Simulation summary

Mo single atom + V_Se(top) in free-standing GaSe monolayer, adsorbed state for incidence from below
functional: r²SCAN+rVV10
Bader partial charge of molybdenum: 0.70 e
Mo magnetic moment (Hirshfeld): 4.33 Bohr magnetons
net spin magnetization: 6 Bohr magnetons
minimum Mo–Se distance: 2.70 Å
minimum Mo–Ga distance: 2.95 Å

Hf substituting for Al at the 180° domain wall on (10-10) in wurtzite AlN, IDB* in the zigzag orientation, +2% equibiaxial strain transverse to the polarization, +1 charge state, 93 Å² of boundary per defect
functional: HSE06 on r²SCAN+rVV10 geometries
remark: not checked against measurements; uncorrected for its images' field, which can attract the wall
E_bind (defect–wall, positive when attractive): 0.079 eV
abs(E_domain 1 − E_domain 2) of the defect: 0.000 eV

Σ51 (1 1 10)[1-10] symmetric tilt grain boundary in bcc Ta
functional: r²SCAN
remark: this method missed its lab check
GB energy: 1.097 J m-2
interface excess volume per area: 0.06 Å

amorphous SiO2 with one OH group per six Si atoms (Si36O75H6 model), reaction Si-OH + HF → Si-F + H2O of one molecule with one Si-OH bond, search over bonds of this kind, lowest result
functional: PBE0-D3(BJ) on r²SCAN+rVV10 geometries
remark: barely checked against measurements; the glass is a bond-switching model; probably about 0.2 eV too low, to judge by coupled cluster on molecules
ΔE‡ (relative to the separated gas molecule and glass): 0.47 eV

surface reaction C2H2(ads) + O(ads) → CHC(ads) + OH(ads) on Ru(10-15)
functional: RPBE//rev-vdW-DF2
remark: not checked against measurements
reaction energy with each species adsorbed separately: -0.21 eV

the gas-phase reaction GeMe4 + H2O → GeMe3(OH) + CH4
functional: r²SCAN-D4//PBE0-D3(BJ)
remark: not checked against measurements; the barrier from the reactants' complex may be much higher
one-step activation enthalpy at 298 K relative to the separated reactants: 185.7 kJ mol⁻¹

the aqueous equilibrium [RuF2(H2O)4]⁺ ⇌ [RuF2(OH)(H2O)3] + H⁺
functional: ωB97M-V/SMD//B3LYP-D4 with no outer waters and a literature proton hydration energy
remark: this method missed its lab check; the method's mean absolute error on like measurements is 4.1 log units
negative base-10 logarithm of the acid dissociation constant at 25 °C: 1.8
ΔG° of reaction at 25 °C: 10.2 kJ mol⁻¹

I-atom loss on electron ionization of gaseous SiCl2BrI (products: SiCl2Br⁺ + I + 2 e⁻)
functional: B2GP-PLYP-D3(BJ)//ωB97X-D3(BJ)
remark: not checked against measurements
reaction threshold energy from thermochemistry at 0 K: 10.77 eV

a free-standing (001) film of 6 cation layers cut from non-polar orthorhombic (Pbcn) ZrO2, indexed on a 5.0 × 5.6 × 5.2 Å cell, with 1 H2O taken up on each face per 28 Å² cell
functional: PBEsol on r²SCAN+rVV10 geometries
remark: the same calculation in r2SCAN+rVV10 missed its lab check; the Pbcn crystal isn't quite a minimum; it may have no barrier to the lower form; rough, as the bare film leaves this phase; only metastable
binding energy per adsorbed H2O relative to the pristine film (negative for favorable binding): -1.141 eV

zinc blende Si0.5Ge0.5, carbon interstitial, an ordered alloy, charge -1, spin 1/2, about Cs symmetry, nucleus: Si with 4 Ge at 2.40 to 2.49 Å, 5.86 Å from the atom with the most spin
functional: r²SCAN on HSE06 geometries
remark: the isotropic part lacks core polarization
Fermi-contact hyperfine coupling a for silicon-29: -80.8 MHz
²⁹Si anisotropic hyperfine parameter b (with A∥ = a + 2b): -5.06 MHz

Ir(111) with a quarter monolayer of O adsorbed at fcc hollows in a (2×2) pattern, C atom (in CO; bonded to O, and to Ir of the surface; one of 2 alike) of reacted W(CO)6 (split into C4O4W (on Ir and O) and 2 × CO (on Ir)), coverage 0.98 × 10¹⁴ cm⁻²
functional: r²SCAN on r²SCAN+rVV10 geometries
remark: other products may be lower
Bader effective charge of carbon in the ground state: 1.04 e
Bader charge on C in the core-hole state, including the charge of the hole: 0.33 e
change in adsorbate Bader electron population from the ground state to the core-hole state (overestimates electron transfer): 1.12

4H-carborundum, pair made of a carbon vacancy and a gallium-on-silicon substitution, hk pair with h on the Si sublattice and k on the C sublattice, net magnetic moment 0 μB when the charge is +1 and 1 μB when it is 0
functional: DD-r²SCAN
(+/0) CTL above the VBM: 2.18 eV
donor ionization energy (+/0): 1.33 eV

the gas-phase dissociative electron attachment e⁻ + AlCl2(SMe) → AlCl(SMe) + Cl⁻
functional: r²SCAN-D4//ωB97X-D3(BJ)
remark: not checked against measurements
reaction threshold energy from thermochemistry at 0 K: 1.34 eV

reaction H2* → 2 H* on Mo(110) precovered with 1.1 PhEt per nm², 1.75 nm² cell, PhEt: ethylbenzene
functional: harmonic transition-state theory on r²SCAN+rVV10//rev-vdW-DF2
remark: the same calculation in rev-vdW-DF2 missed its lab check on clean surfaces' barriers
lg(k_rev/s⁻¹) at 300 °C, site-normalised, unit coverages: 3.7
log10 of the reactive sticking coefficient at 300 °C, neglecting site blocking by the layer: 0.0

(001) superlattice composed of the perovskites SrTiO3 and SrSnO3, stress-free P1 phase, 1 cation planes alternating with 1, pseudocubic frame with a ≤ b
functional: GGA-PBEsol
remark: not checked against measurements; functionals disagree on how polar it is; the cell is polar, so this may be a frozen ferroelectric's response; its symmetry isn't settled; omits the quantum motion that keeps real SrTiO3 non-polar
P_ion (formal charges): 8.5 μC/cm²

isolated system of one neutral calcium atom and one neutral tin atom, lowest-energy electronic solution found, vs. two non-interacting atoms
functional: scalar-relativistic LDA
remark: not checked against measurements
V(r = 1.2 Å): 73.10 eV
V(r = 1.3 Å): 49.49 eV
V(r = 1.4 Å): 33.37 eV
V(r = 1.5 Å): 22.45 eV
V(r = 1.6 Å): 15.07 eV
V(r = 1.8 Å): 6.658 eV

wurtzite Zn0.67Mg0.33O doped with Ga (12.5% of cation sites), charge-compensated by cation vacancies (6.25% of cation sites), relaxed lattice parameters and positions (zero stress), one Zn23Mg16Ga6O48 SQS, no configurational averaging
functional: GGA-PBEsol
remark: not checked against measurements
open-circuit longitudinal sound velocity along the c axis: 6.03 km/s

(3 OH + H2O)/GaN(0001) with one adsorbate atop every surface Ga, band of the O-H stretch of hydrogen-bonded OH2 bonded to Ga (the 3rd highest in wavenumber of 5 such; one mode per cell), supercell cross-section 1.0 nm²
functional: r²SCAN+rVV10
remark: not checked against measurements; the slab has an unscreened polarization field
IR band intensity per simulation cell (electric field along the surface normal): 2.2 km/mol

amorphous WO3 with an OH density of 4.1 nm⁻², as a model of native W oxide, butylphosphonic acid adsorbed, simulation cell cross-section 1.46 nm²
functional: r²SCAN+rVV10
remark: not checked against measurements; one patch of a glass that a learned potential made
adsorption energy of the intact molecule, negative when bound: -1.66 eV

InGaZnO4 (amorphous), Ga atom (bonded to 4 O; 2.70 Å from the defect) at interstitial H (charge -1; as a hydroxyl; nearest metals Zn at 2.5 Å, Zn at 2.5 Å, Ga at 2.7 Å, In at 2.9 Å and Ga at 3.0 Å)
functional: HSE06 on r²SCAN geometries
remark: such values missed their lab check; a learned potential made the glass; it may ionize in a larger cell; metals trap two of the electrons, and in HSE06 such forms are almost never as stable as charge +1
⁷¹Ga C_Q: 10.9 MHz

single H2O inserted into amorphous In-Ga-Zn oxide (1:3:6 cation ratio) as an intact molecule or an OH pair, at a site beside a void where it rests at charge 0 as two hydroxyls, with O bonded to Zn at 1.96 Å, Zn at 2.01 Å, Zn at 2.08 Å, and O bonded to Zn at 1.96 Å, Zn at 1.97 Å, Fermi level at the conduction band minimum, against water vapour
functional: DD-PBE0
remark: a learned potential made the glass; not checked against measurements, and a related check on crystals missed; without dispersion; one site in one model
formation energy in charge state 0: -1.28 eV

dissociation of adsorbed CH3C(CH2)OH into adsorbed CH3C(CH)OH and H on Cu(111)
functional: optB88-vdW//rev-vdW-DF2
remark: not checked against measurements
reaction energy with each species adsorbed separately: 0.59 eV

an antiparallel bilayer of PtS2 midway between AbC AcB and AbC BaC stacking, under a vertical pressure of 2 GPa, sites lettered from the bottom, anions in capitals
functional: rev-vdW-DF2
remark: not checked against measurements; sensitive to the choice of valence shells
energy (enthalpy) measured from the AbC AcB registry: 42.78 meV per unit cell
d_int (distance between the layers' facing atomic planes): 2.696 Å

rhombohedral moly disulfide, arsenic-on-molybdenum substitution
functional: r²SCAN+rVV10 with HSE06 band edges
remark: a charge may not be stable; this method missed its lab check
lower limit of the stable charge states: -2 e